With hybrid DFT (HSE06), we obtain for orthorhombic FePt2Zn (space group Pmmm) (collinear up-up-down state) a net magnetization of 0.3 Bohr magnetons per atom.